{"formula": "substitutional zirconium on an tantalum site in a-Ta75Si25", "case": "mean of the per-site values", "xc": "PBEsol on r2SCAN geometries", "remark": "not checked against measurements; a learned potential made the glass", "substitutional defect formation energy (bulk Zr and bulk Ta reservoirs) [eV]": 0.32}
{"formula": "the gas-phase oxidative addition RhCl3 + PH3 → RhH(PH2)Cl3", "xc": "CCSD(T)//ωB97X-D3(BJ)", "remark": "the same calculation in ωB97M-V missed its lab check on transition metals' reaction enthalpies; a ground state's spin is unsure; a species has a lower, rearranged form; the bond is only partly broken in the product", "ΔH_rxn at 298 K [kJ mol⁻¹]": -42.2}
{"formula": "WSi2", "sg": "I4/mmm", "case": "dissolved V, rich limits set by the pure elements or spontaneous vacancies, ignoring other compounds", "xc": "RPBE on r2SCAN geometries", "remark": "the same calculation in r2SCAN missed its lab check; may not be converged with the cell's size; this route is in doubt", "equilibrium activation energy for diffusion by the W vacancy mechanism, relative to its most stable site (W-rich limit) [eV]": 9.29, "equilibrium Ea for W-vacancy-assisted diffusion from the ground-state site, Si-rich [eV]": 8.38}
{"formula": "H loss from Si3H8* to give SiH3SiH2SiH2* and H* on the Si-terminated (112) facet of tetragonal-phase MoSi2 already carrying 5.6 I adatoms per nm²", "case": "slab area 1.24 × 10⁻¹⁴ cm² per cell", "xc": "harmonic transition-state theory on rev-vdW-DF2", "remark": "this method missed its lab check on clean surfaces' barriers; the surface itself rearranges; the layer rearranges into a higher form than its reference, and a lower one may exist; the barrier may be far too high, as the path may not begin at the reactant's lowest pose; the search may have missed a lower arrangement of the layer", "log10 kb (s⁻¹ per site, unit coverages) at 300 °C": 3.5}
{"formula": "beta-Ga2O3", "sg": "C2/m", "case": "Li on Ga's site next to Si on Ga's site, charge +1, spin 1, on the Ga site with 4 O at a mean 1.84 Å and the Ga site with 4 O at a mean 1.84 Å, about C1 symmetry, nucleus: Ga with 6 O at 1.91 to 2.09 Å, 2.0 Å from the atom with the most spin", "xc": "PBEsol on HSE06 geometries", "Voronoi spin population of the atom [electrons]": -0.006}
{"formula": "amorphous Ga-Zn oxide (Ga:Zn = 5:1)", "case": "O atom (bonded to 2 Ga; to 3 Ga without the defect; 1.48 Å from the defect) at interstitial H (charge -1; as a hydroxyl; nearest metals Ga at 2.4 Å, Zn at 2.5 Å, Zn at 2.5 Å, Ga at 2.6 Å and Ga at 2.7 Å)", "xc": "LAK on r2SCAN geometries", "remark": "such values missed their lab check; a learned potential made the glass; metals trap two of the electrons; includes a lasting rearrangement of the glass", "¹⁷O NMR quadrupolar coupling parameter C_Q [MHz]": -4.38}
{"formula": "Si", "sg": "Fd-3m", "case": "interstitial Ru at the 90° Shockley partial, Burgers vector 1/6⟨112⟩, line along ⟨110⟩, glide plane (111), core structure: glide set, with the double-period reconstruction, one defect per 15.4 Å of line", "xc": "DFT (r2SCAN)", "remark": "this method missed its lab check", "defect–dislocation interaction energy, attraction counted as positive, Fermi energy 0.07 eV above the valence band edge [eV]": 0.52, "defect–dislocation interaction energy, attraction counted as positive, Fermi energy 0.59 eV above the valence band edge [eV]": 0.57}
{"formula": "RuTi", "sg": "Pm-3m, #221", "case": "O bound to the Ru vacancy", "xc": "r2SCAN+rVV10 on rescaled r2SCAN geometries", "remark": "not checked against measurements", "log₁₀ cv for 50% O trapping at 100 °C (cv in vacancies per host atom)": -35.7, "log₁₀ cv for 50% O trapping at 400 °C (cv in vacancies per host atom)": -19.9, "log₁₀ cv for 50% O trapping at 800 °C (cv in vacancies per host atom)": -12.6}
{"formula": "NH3(ads) → NH2(ads) + H(ads) on Ru(0001) at a C2H5 precoverage of 5.9 nm⁻²", "case": "slab area 1.02 × 10⁻¹⁴ cm² per cell", "xc": "harmonic transition-state theory on RPBE//rev-vdW-DF2", "log10 kb (s⁻¹ per site, unit coverages) at 300 °C": 3.4, "log10 of the reactive sticking coefficient at 300 °C, neglecting site blocking by the layer": -15.1}
{"formula": "gas-phase dissociative ionization e⁻ + CrO2H(NMe2) → CrO2(NMe2)⁺ + H + 2 e⁻", "xc": "CCSD(T)//ωB97X-D3(BJ)", "remark": "not checked against measurements; some of this molecule's thresholds have a large triples correction", "thermodynamic threshold energy at 0 K [eV]": 11.64}
{"formula": "hexagonal BN", "case": "vacant B site, total magnetic moment 1 μB for q = 0 and 2 μB for q = -1", "xc": "HISS", "remark": "may be a broken-symmetry spin state; such values missed their lab check", "energy released on relaxing charge state 0 from the equilibrium geometry of charge state -1 to its own [eV]": 0.50, "Huang–Rhys factor in charge state 0, starting from the geometry of charge state -1": 6.1, "energy of the effective phonon mode at charge 0, 1D configuration coordinate for the 0/-1 transition [meV]": 71, "energy released on relaxing charge state -1 from the equilibrium geometry of charge state 0 to its own [eV]": 0.50, "Huang–Rhys factor in charge state -1, starting from the geometry of charge state 0": 6.1, "energy of the effective phonon mode at charge -1, 1D configuration coordinate for the 0/-1 transition [meV]": 70}
{"formula": "borophosphosilicate glass with a 3:2:14 molar ratio of boron to phosphorus to silicon (model composition Si28B6P4O75)", "case": "reaction B-O + CH3OH → B-OCH3 + H-O of one molecule with one B-O bond, transition-state structure at a typical bond of length 1.36 Å, where the B under attack has 3 O neighbors and the departing O has 1 B and 1 Si, at 139° to the bond", "xc": "r2SCAN+rVV10", "remark": "the glass is a bond-switching model", "imaginary frequency ωi of the unstable mode in an otherwise rigid glass [cm-1]": 1155, "d(B–O) between the attacked and leaving atoms [Å]": 1.61, "B(attacked)–O(molecule) distance [Å]": 1.51, "O–H distance (O from the molecule, H the transferred atom) [Å]": 1.27, "distance of the transferred hydrogen atom from the leaving oxygen atom [Å]": 1.19}
{"formula": "Mo", "sg": "Im-3m", "case": "Al-P pair (Al on Mo's site and P on Mo's site), 108-site supercell, 2.90 Å apart, on lattice sites 2.73 Å apart, sharing no host neighbours", "xc": "DFT (r2SCAN)", "remark": "this method missed its lab check on indium's pairs in Cu and Ag", "binding energy (positive for attraction) [eV]": -0.423}
{"formula": "amorphous Hf2Si2O5N2", "case": "one N2 molecule, at one cell's bottleneck, in a ring of 3 Hf, 1 Si, 3 N and 1 O atoms, centred 2.15 Å from the nearest atom of the undisturbed glass, closest contact N to N 2.34 Å", "xc": "r2SCAN+rVV10", "remark": "not checked against measurements; a learned potential made the glass; for the intact gas, which may also react with the glass; the gas is partly an ion, which semilocal DFT favours", "ETS − E_gas for permeation (TS: highest point of the easiest path through the glass, gas: free-gas reference state) [eV]": 2.62, "migration energy Em (deepest site to the peak of the lowest-barrier path across the glass) [eV]": 2.58, "zero-point contribution to the permeation barrier [eV]": 0.05}
{"formula": "amorphous InGaZnO4 (cooled at 3 K/ps)", "case": "Zn atom (neighbours O at 1.97, 2.03 and 2.05 Å; H at 1.62 Å; nearest metal Zn at 2.77 Å; 1.62 Å from the defect) at an O vacancy with one H 2.2 Å away (charge -1; as H on metal; the missing O was bonded to 2 Ga and 1 Zn; the metals nearest to the vacant site are Ga at 1.6 Å, Ga at 1.6 Å, Zn at 2.1 Å, Ga at 3.2 Å and Zn at 3.4 Å)", "xc": "r2SCAN ΔSCF", "remark": "not checked against measurements; a learned potential made the glass; metals trap two of the electrons, and in HSE06 such forms are almost never as stable as charge +1; without the cell's charged background, about 0.2 eV higher per unit of positive charge", "Zn 2p BE shift vs. mean Zn BE of the defect-free film [eV]": 0.18}
{"formula": "SnS-type SnGeSe2 monolayer with upper Ge–Se and lower Sn–Se sublayers, uncharged 180° domain wall", "case": "inter-row starting position, two domain walls per 10 cells", "xc": "DFT-PBEsol", "remark": "not checked against measurements; the wall may be at a saddle, and functionals differ widely", "wall line energy γDW (negative values indicate a preference for stripes) [meV/Å]": 29.86, "width of the domain wall from the steepest gradient between rows [Å]": 6.7, "maximum polar displacement between domain walls normalized to the single-domain value": 0.98}
{"formula": "amorphous Ga-Zn oxide (Ga:Zn = 1:5)", "case": "Zn atom (with a share of the trapped electrons; neighbours O at 1.94, 2.01 and 2.22 Å; nearest metal Zn at 2.32 Å; 2.02 Å from the defect) at an O vacancy holding one H (charge -1; as H on metal; the missing O was bonded to 5 Zn; nearest metals Zn at 2.0 Å, Zn at 2.0 Å, Zn at 2.2 Å, Zn at 2.4 Å and Zn at 2.5 Å)", "xc": "LAK on r2SCAN geometries", "remark": "such values missed their lab check; a learned potential made the glass; it may ionize in a larger cell; metals trap two of the electrons, and in HSE06 such forms are almost never as stable as charge +1", "C_Q (e²qQ/h) of ⁶⁷Zn [MHz]": 25.2, "η (EFG)": 0.69}
{"formula": "Si-Si bond-breaking attack of OH⁻(aq) on the SiH2(SiH3)-SiH3 cluster model of silicon", "case": "1 additional explicit water molecule(s), etchant 1 mol/L, associative pathway", "xc": "ωB97M-V/SMD//B3LYP-D4", "remark": "this method missed its lab check; with so few waters the separated reactants lie too high, so the etchant seems too reactive", "electronic energy change on forming the reactant complex from the isolated reactants [kJ mol⁻¹]": -14.6, "Eel(INT1, adduct) − Eel(separated reactants) [kJ mol⁻¹]": -42.1, "electronic energy at the second saddle point (breaking Si···Si bond) with the separated reactants taken as zero [kJ mol⁻¹]": -32.1, "ΔE_elec of INT2 (bond broken, new group on the center) vs. separated reactants [kJ mol⁻¹]": -36.4, "E_elec(TS3, H transfer) − ΣE_elec(isolated reactants) [kJ mol⁻¹]": -24.1, "electronic energy of the product complex relative to the isolated reactants [kJ mol⁻¹]": -120.2}
{"formula": "gaseous NbCl5(SMe2)", "case": "name: pentachloro(dimethyl sulfide)niobium", "xc": "G0W0@ωB97X-D3(BJ)//ωB97X-D3(BJ)", "remark": "not checked against measurements", "EB of occupied level 7 (numbered from the HOMO, degenerate levels grouped) [eV]": 13.2, "EB of occupied level 8 (numbered from the HOMO, degenerate levels grouped) [eV]": 13.5, "EB of occupied level 9 (numbered from the HOMO, degenerate levels grouped) [eV]": 13.7, "EB of occupied level 10 (numbered from the HOMO, degenerate levels grouped) [eV]": 13.9, "EB of occupied level 11 (numbered from the HOMO, degenerate levels grouped) [eV]": 15.2, "EB of occupied level 12 (numbered from the HOMO, degenerate levels grouped) [eV]": 15.6}
{"formula": "amorphous Ga-Zn oxide (Ga:Zn = 1:1)", "case": "Zn atom (neighbours O at 1.94, 1.96, 1.96 and 1.96 Å; nearest metal Ga at 3.11 Å; 3.59 Å from the defect) at an O vacancy (charge +2; the missing O was bonded to 2 Ga and 1 Zn; nearest metals Ga at 2.0 Å, Ga at 2.1 Å, Zn at 2.1 Å, Ga at 2.2 Å and Ga at 3.2 Å)", "xc": "HSE06 on r2SCAN geometries", "remark": "such values missed their lab check; a learned potential made the glass; includes a lasting rearrangement of the glass", "C_Q (e²qQ/h) of ⁶⁷Zn [MHz]": -9.7, "η (EFG)": 0.50}
{"formula": "amorphous In-Ga-O with In:Ga = 1:1", "case": "O atom (bonded to 2 In and 1 Ga; 3.34 Å from the defect) (the higher in coupling of 2 such) at an O vacancy with one H 3.4 Å away (charge -1; as H on metal; the missing O was bonded to 3 In and 1 Ga; the metals nearest to the vacant site are In at 1.5 Å, In at 2.0 Å, Ga at 2.2 Å, In at 3.3 Å and Ga at 3.6 Å)", "xc": "DFT (r2SCAN)", "remark": "such values missed their lab check; a learned potential made the glass; metals trap two of the electrons, and in HSE06 such forms are almost never as stable as charge +1", "¹⁷O NMR quadrupolar coupling parameter C_Q [MHz]": 5.32, "η (EFG)": 0.23}
{"formula": "C-type Y2O3", "case": "Hf–H complex (Hf_{Y}–H_{i}), charge -1, spin 1/2, on the Y site with 6 O at a mean 2.28 Å, about C1 symmetry, nucleus: Y with 6 O at 2.24 to 2.39 Å, 3.81 Å from the atom with the most spin", "xc": "r2SCAN on HSE06 geometries", "Voronoi spin population of the atom [electrons]": 0.128}
{"formula": "hydroxylated (001) surface of monoclinic HfO2 with 7.6 bridging OH groups per nm²", "case": "Hf atom (in C7H11HfN; bonded to N and 5 C, and to 3 O of the surface) of the adsorbed product of the step O-H* + O-Hf(C5H5)(NMe2)2* → (O)2Hf(C5H5)(NMe2)* + HNMe2 (earlier: HfCp(NMe2)3 binds at O-H and loses NMe2 as HNMe2), 0.95 nm⁻² coverage", "xc": "r2SCAN ΔSCF on r2SCAN+rVV10 geometries", "remark": "its lab check passed, but had no case like this; the product may have lower forms; less sure for a transition metal in a compound", "Hf 4f7/2 BE shift from the substrate signal [eV]": -0.02, "Hf 4f7/2 BE shift from the substrate line (initial-state part only) [eV]": -0.04, "final-state contribution to the Hf 4f7/2 core-level shift relative to the substrate peak [eV]": 0.02}
{"formula": "HfZrO4", "sg": "Pc, #7", "case": "Sb-on-Hf substitution, polar orthorhombic phase, Hf and Zr in alternate (001) planes, charge 0, spin 1/2, about C1 symmetry, nucleus: Zr with 7 O at 2.05 to 2.31 Å, 3.6 Å from the atom with the most spin", "xc": "PBEsol on HSE06 geometries", "remark": "this charge is never the stable one; the isotropic part is numerically unsure by about 3 MHz; the isotropic part lacks core polarization", "⁹¹Zr Fermi contact term A_iso [MHz]": 3.19}
{"formula": "In2O3 in the amorphous phase", "case": "In atom (with a share of the trapped electrons; neighbours O at 2.08, 2.20, 2.23 and 2.27 Å; nearest metal In at 3.09 Å; 1.98 Å from the defect) at an O vacancy (charge 0; the missing O was bonded to 4 In; nearest metals In at 1.7 Å, In at 2.0 Å, In at 2.3 Å, In at 2.7 Å and In at 3.4 Å)", "xc": "HSE06 ΔSCF on r2SCAN geometries", "remark": "not checked against measurements; a learned potential made the glass", "In 3d BE shift vs. mean In BE of the defect-free film [eV]": -0.16}
{"formula": "the gas-phase silylation Ni(tmeda)Cl2 + SiH2Cl2 → Ni(SiHCl2)(tmeda)Cl + HCl", "case": "tmeda: tetramethylethylenediamine", "xc": "PBE0-D3(BJ)//ωB97X-D3(BJ)", "remark": "not checked against measurements; spin-contaminated", "activation enthalpy ΔH‡ at 298 K for the singlet pathway from isolated reactants [kJ mol⁻¹]": 114.3}
{"formula": "zinc blende InP", "case": "Cd-on-In substitution, defect charge of -1", "xc": "DFT (r2SCAN)", "q_Bader(P) averaged over 4 atoms 2.5 Å from the defect center [e]": -0.81, "q_Bader(In) averaged over 11 atoms 4.2 Å from the defect center [e]": 0.82}
{"formula": "SiH(CH3)3(ads) → Si(CH3)3(ads) + H(ads) on Ir(111) at a Si precoverage of 7.8 nm⁻²", "case": "slab area 1.03 × 10⁻¹⁴ cm² per cell", "xc": "rev-vdW-DF2", "remark": "this method missed its lab check on clean surfaces' barriers; the clean surface's value is doubtful", "change in transition-state energy from the clean surface, with both energies relative to the gas [eV]": 0.17}
{"formula": "InAlP2", "sg": "P-4m2, #115", "case": "W-on-In substitution", "xc": "DFT (r2SCAN)", "net atomic charge of W from Bader analysis, defect charge state +2 [e]": 1.25, "net atomic charge of W from Bader analysis, defect charge state +1 [e]": 1.17}
{"formula": "SiH3CH3(ads) → SiH2CH3(ads) + H(ads) on TaSi2(10-12) (Si termination, F precoverage 15.7 nm⁻²)", "case": "slab area 1.53 × 10⁻¹⁴ cm² per cell", "xc": "RPBE//rev-vdW-DF2", "remark": "the layer has a lower arrangement that the search missed; the surface itself rearranges; counts from the reactant's rearranged layer; the search may have missed a lower arrangement of the layer; may include a further rebuilding of the surface; any barrier to entering the layer is left out", "transition-state energy relative to the gas-phase reactant [eV]": 1.32}
{"formula": "wurtzite AlN", "sg": "P63mc", "case": "Sb on N's site, charge +2, spin 1, about Cs symmetry", "xc": "r2SCAN on HSE06 geometries", "total net spin on aluminum atoms [electrons]": 0.34, "total net spin on nitrogen atoms [electrons]": 0.81, "total net spin on antimony atoms [electrons]": 0.85}
{"formula": "amorphous HfOF2", "case": "reaction Hf(acac)4* → Hf vacancy + Hf(acac)4(g) at a top Hf atom (originally bonded to 6 F), 1.39 nm² cell", "xc": "ωB97M-V//r2SCAN+rVV10", "remark": "not checked against measurements; a state may be metastable; crowded by its periodic images; one site of one small amorphous model", "E_des(etch product) [eV]": 3.57}